Relaxed structures from a DFT study of P substituting for Si at the coincidence interface of Si-terminated CoSi2(111) with Ti(0001)

They can include metastable forms and reference structures, such as a clean host or a free molecule. Learned potentials proposed many of the starting structures, and made any amorphous part.

A slab (Co35PSi69Ti48, net moment 11.1 μB), relaxed in r2SCAN with the first 33 atoms held:
153
Lattice="9.3964 3.255 0 -7.5171 6.51 0 0 0 35.7" pbc="T T F"
Ti -2.58 3.977 13.349
Ti -0.26 5.552 13.349
Ti -2.784 6.773 13.349
Ti 3.94 2.814 13.506
Ti 2.346 4.963 13.506
Ti 5.004 5.27 13.506
Ti 0.183 2.941 13.698
Ti -5.062 4.899 13.698
Ti -0.744 8.462 13.698
Ti 1.878 1.007 14.305
Ti 7.6 4.387 14.305
Ti 1.812 7.653 14.305
Si -1.721 3.299 15.64
Si 1.962 3.299 15.58
Si 5.573 3.314 15.58
Si -3.801 6.369 15.64
Si 3.755 6.434 15.58
Si -0.102 6.635 15.64
Si 0.005 0.009 15.672
Co 3.778 2.088 16.165
Co -1.875 5.434 16.181
Co 1.797 5.467 16.165
Co 5.714 5.493 16.165
Co 0.105 2.149 16.272
Co -5.709 5.362 16.272
Co -0.02 8.791 16.272
Si 3.763 4.349 17.016
Si 1.924 1.046 17.115
Si -3.763 4.343 17.086
Si 0.015 4.344 17.086
Si 7.544 4.408 17.115
Si -1.876 7.615 17.086
Si 1.822 7.593 17.115
P -4.523 6.222 5.297
Ti 1.436 2.014 6.066
Ti 3.201 4.386 6.339
Ti 0.525 4.911 6.339
Ti 4.148 1.72 6.377
Ti -4.329 3.814 6.406
Ti 6.163 3.966 6.356
Ti -1.568 2.924 6.513
Ti -2.35 5.745 6.455
Ti 2.495 7.409 6.548
Ti -0.251 7.683 6.562
Ti 8.874 3.635 7.076
Ti -5.38 6.489 7.557
Ti 4.788 5.021 8.399
Ti 5.858 2.314 8.527
Ti 0.207 3.161 8.487
Ti 2.068 5.542 8.612
Ti 2.942 2.682 8.747
Ti -2.73 4.038 8.683
Ti -0.633 5.931 8.653
Ti 1.213 8.239 8.91
Ti 7.413 4.577 9.022
Ti 3.897 7.556 9.016
Ti -3.281 6.712 9.065
Ti 0.609 0.779 9.777
Ti 3.713 4.417 10.954
Ti 0.936 4.599 10.989
Ti 5.471 6.518 11.048
Ti 4.9 1.965 11.078
Ti -1.91 5.401 11.135
Ti -1.092 2.792 11.23
Ti -4.866 5.972 11.213
Ti -0.058 7.524 11.262
Ti 2.127 2.154 11.544
Ti 2.624 7.028 11.511
Ti 6.747 3.917 11.621
Ti 0.003 0.016 12.372
Si 3.771 2.168 18.546
Si -1.875 5.435 18.545
Si 1.871 5.434 18.546
Si 5.653 5.446 18.544
Si 0.029 2.18 18.591
Si -5.643 5.411 18.59
Si -0.007 8.709 18.59
Co -0.001 4.354 19.348
Co 3.766 4.351 19.279
Co 1.907 1.083 19.361
Co -3.748 4.348 19.352
Co 7.519 4.371 19.365
Co -1.877 7.6 19.352
Co 1.867 7.587 19.365
Si 0.005 0.006 20.12
Si -1.875 3.276 20.134
Si 1.891 3.267 20.103
Si 5.637 3.268 20.113
Si -3.742 6.509 20.135
Si -0.007 6.512 20.133
Si 3.764 6.51 20.116
Si 3.766 4.351 21.615
Si 1.889 1.089 21.658
Si -3.751 4.346 21.659
Si 0.005 4.351 21.652
Si 7.524 4.353 21.664
Si -1.877 7.605 21.658
Si 1.882 7.601 21.663
Co 0.007 0.006 22.419
Co -1.871 3.265 22.436
Co 1.89 3.264 22.391
Co 5.639 3.269 22.414
Co -3.754 6.513 22.435
Co 0.001 6.52 22.432
Co 3.764 6.513 22.418
Si 0.014 2.178 23.168
Si 3.763 2.18 23.164
Si -5.635 5.426 23.187
Si -1.874 5.432 23.192
Si 1.884 5.427 23.164
Si 5.642 5.433 23.184
Si 0.002 8.691 23.182
Si 0.003 0.001 24.72
Si -1.881 3.261 24.736
Si 1.884 3.261 24.69
Si 5.647 3.262 24.719
Si -3.748 6.51 24.736
Si 0.001 6.521 24.728
Si 3.765 6.523 24.727
Co 0.008 2.172 25.465
Co 3.765 2.179 25.462
Co -5.635 5.437 25.5
Co -1.866 5.428 25.505
Co 1.881 5.429 25.462
Co 5.635 5.425 25.497
Co 0.003 8.687 25.491
Si 1.889 1.1 26.249
Si 3.751 4.341 26.247
Si -3.755 4.343 26.257
Si 0.015 4.335 26.252
Si 7.523 4.35 26.262
Si -1.879 7.6 26.264
Si 1.887 7.595 26.26
Si -0.008 2.166 27.755
Si 3.775 2.168 27.752
Si -1.835 5.401 27.804
Si 1.881 5.447 27.754
Si 5.596 5.407 27.8
Si -5.632 5.478 27.802
Si 0.004 8.686 27.788
Co 1.888 1.145 28.527
Co -3.756 4.342 28.532
Co 0.053 4.313 28.528
Co 3.71 4.316 28.523
Co 7.509 4.347 28.551
Co -1.873 7.588 28.552
Co 1.889 7.608 28.55
Si -0.002 0.001 29.175
Si -1.896 3.265 29.16
Si 5.646 3.257 29.172
Si -3.748 6.49 29.16
Si 0.003 6.52 29.174
Si 3.776 6.526 29.158
